Simulation summary

r²SCAN gives the (110) surface of In5YCa4 [P4/mmm, #123] (8.0 Å film) (remark: doubtful) a D(E) averaged from about 0.2 eV below to about 0.2 eV above EF of 0.709 states/eV per atom. GGA-PBEsol predicts that the (10-10) surface of Cr2Al [P-3m1] (7.0 Å film) has a D(E) averaged from about 0.2 eV below to about 0.2 eV above EF of 1.026 states/eV per atom. r²SCAN predicts that the (0001) surface of Ga8Ni6Mg [R-3, #148] (9.6 Å film) has a D(E) averaged from about 0.2 eV below to about 0.2 eV above EF of 0.297 states/eV per atom. r²SCAN predicts that the (100) surface of SnZn2Sc2 [P4/mbm, #127] (10.2 Å film) has a D(E) averaged from about 0.2 eV below to about 0.2 eV above EF of 0.643 states/eV per atom. HSE gives the (101) surface of V5Si3 [I4/mcm] (6.3 Å film) a D(E) averaged from about 0.2 eV below to about 0.2 eV above EF of 0.506 states/eV per atom. r²SCAN predicts that the (010) surface of Al4CuNi4Pt [Amm2, #38] (3.8 Å film) has a D(E) averaged from about 0.2 eV below to about 0.2 eV above EF of 0.623 states/eV per atom. HISS gives RuMn4Nb5 [P4/mmm, #123] a D(E) averaged from about 0.2 eV below to about 0.2 eV above EF of 0.310 states/eV per atom. r²SCAN predicts that GeTiSe3 [R-3, #148] has a D(E) averaged from about 0.2 eV below to about 0.2 eV above EF of 0.521 states/eV per atom, a spin polarization near EF of 67.25 % and a largest local spin magnetic moment μ_spin of 0.288 Bohr magnetons. HSE gives the (11-20) surface of GaPtSr [P-6m2, #187] (8.6 Å film) (remark: doubtful) a D(E) averaged from about 0.2 eV below to about 0.2 eV above EF of 0.386 states/eV per atom. r²SCAN gives the (10-10) surface of MoScO2 [R-3m, #166] (3.5 Å film) a D(E) averaged from about 0.2 eV below to about 0.2 eV above EF of 0.634 states/eV per atom. HSE predicts that the (100) surface of Zr5NO2 [C2/c, #15] (10.1 Å film) has a D(E) averaged from about 0.2 eV below to about 0.2 eV above EF of 0.625 states/eV per atom. HSE gives the (110) surface of AuY2Mg [P4/mmm, #123] (5.2 Å film) a D(E) averaged from about 0.2 eV below to about 0.2 eV above EF of 0.904 states/eV per atom. WC gives In4Ag [I4/mmm, #139] (remark: doubtful) a D(E) averaged from about 0.2 eV below to about 0.2 eV above EF of 0.379 states/eV per atom. r2SCAN+SOC gives RaWF6 [R-3m] (remark: doubtful: it relaxed to a cell whose proportions differ from the given one's by over 8%) a D(E) averaged from about 0.2 eV below to about 0.2 eV above EF of 1.386 states/eV per atom. HSE gives the (101) surface of Pd2Co3Fe5 [P4/mmm, #123] (10.8 Å film) a D(E) averaged from about 0.2 eV below to about 0.2 eV above EF of 0.241 states/eV per atom and a spin polarization near EF of -14.17 %. r²SCAN predicts that the (100) surface of SrLa4Te5 [I4/mmm] (4.5 Å film) has a D(E) averaged from about 0.2 eV below to about 0.2 eV above EF of 1.237 states/eV per atom. r²SCAN predicts that CuY2As2 [P6_3/mmc, #194] (remark: doubtful) has a D(E) averaged from about 0.2 eV below to about 0.2 eV above EF of 0.336 states/eV per atom. GGA-PBEsol gives a film, in (001) orientation, of TiGe (about 9 Å thick, with Hf for the outermost Ti) a D(E) averaged from about 0.2 eV below to about 0.2 eV above EF of 0.386 states/eV per atom. r²SCAN gives Rh2ZnGe [P4/mmm] a D(E) averaged from about 0.2 eV below to about 0.2 eV above EF of 0.366 states/eV per atom and a Fermi-surface average of vF of 4.729 10⁵ m/s. GGA-PBEsol predicts that the (110) surface of Ti2GeSi3 [Pmm2, #25] (9.0 Å film) (remark: doubtful) has a D(E) averaged from about 0.2 eV below to about 0.2 eV above EF of 0.642 states/eV per atom. vdW-DF2 predicts that the (100) surface of Ga3NbTi4 [I4/mmm, #139] (10.9 Å film) has a D(E) averaged from about 0.2 eV below to about 0.2 eV above EF of 0.918 states/eV per atom. TM predicts that the (001) surface of LaO [I-43m, #217] (11.1 Å film) has a D(E) averaged from about 0.2 eV below to about 0.2 eV above EF of 0.547 states/eV per atom. vdW-DF3-opt2 gives the (110) surface of Zr3Sc2C4 [C2/m, #12] (12.5 Å film) a D(E) averaged from about 0.2 eV below to about 0.2 eV above EF of 0.462 states/eV per atom. HSEsol predicts that a film, in (10-11) orientation, of Ga8Pd6Mg (about 12 Å thick (on the ordered crystal's own axes)) has a D(E) averaged from about 0.2 eV below to about 0.2 eV above EF of 0.237 states/eV per atom.